DFT results

compound	symmetry	method	ρ [g/cm^3]	mean NN distance [Å]	cell parameter a [Å]	b lattice parameter [Å]	length of lattice vector c [Å]	average Co-site bond length (first coordination sphere) [Å]
Mn3FeCo4	Pmmm	DFT (PBEsol)	8.541	2.426	2.808	3.972	7.956	2.578